PBEsol+D3 gives La4SiGeBr4 in P2/m a ΔHf of -1.64 eV per atom.

HSE06 gives orthorhombic Nb₂WMo₄ in Fmm2 (remark: doubtful: it includes the strain energy of another functional's geometry) a ΔHf of -0.05 eV per atom.

HSE06 predicts that orthorhombic V₆CrOs₃Ru₂ in Immm has a ΔHf of -0.33 eV per atom.

SCAN+rVV10 predicts that rhombohedral Au₂Ag₃ in R3̄m (remark: doubtful: it includes the strain energy of another functional's geometry) has a ΔHf of -0.05 eV per atom.

PBEsol gives monoclinic Sr₁₂Si₃GeO₄ in Pm a ΔHf of -1.41 eV per atom.

r2SCAN+SOC gives SrLa2 in P-3m1 (remark: doubtful: it includes the strain energy of another functional's geometry) a ΔHf of 0.09 eV per atom.

MACE-MPA-0 (machine-learned potential) predicts that monoclinic Ca₃EuP₂Br₂ in Pm has a ΔHf of -1.64 eV per atom.

N12 predicts that La2Cu2O5 in C2/m (remark: doubtful: it includes the strain energy of another functional's geometry) has a ΔHf of -2.13 eV per atom.

PBEsol predicts that trigonal VWAl in P3m1 has a ΔHf of -0.12 eV per atom.

r2SCAN predicts that monoclinic Li₂In₄Bi₂Se₃S in C2 has a ΔHf of -0.67 eV per atom.

r2SCAN gives monoclinic In₃Al₂BAs₆ in Cm a ΔHf of -0.27 eV per atom.

HSE06 predicts that tetragonal Pt₄Ag₅ in I4/mmm (remark: doubtful: it includes the strain energy of another functional's geometry) has a ΔHf of 0.00 eV per atom.